| Compound | Space group | Functional | Result |
|---|---|---|---|
| MoAlO₄ | Cmmm | Boltzmann equation in r²SCAN+U | coherence fraction κ_C/κ_L at 300 K (r2SCAN+U, BTE) 1.93 %; mean phonon Γ/ω (r2SCAN+U, 300 K) 1.6 % |
| Cu2Sc2Ge4O13 | P21/m | Boltzmann equation in r²SCAN+U | coherence fraction κ_C/κ_L at 300 K (r2SCAN+U, BTE) 18.94 %; r2SCAN+U BTE mode-averaged phonon linewidth normalized by frequency at 300 K 2.29 % |
| Mo₂O₃ | R-3c | Boltzmann equation in r²SCAN+U | coherence fraction κ_C/κ_L at 300 K (r2SCAN+U, BTE) 1.00 %; mean phonon Γ/ω (r2SCAN+U, 300 K) 0.8 % |
| Fe₃MnO₅ | Cmcm | Boltzmann equation in r²SCAN+U | coherence fraction κ_C/κ_L at 300 K (r2SCAN+U, BTE) 12.00 %; r2SCAN+U BTE mode-averaged phonon linewidth normalized by frequency at 300 K 3.30 % |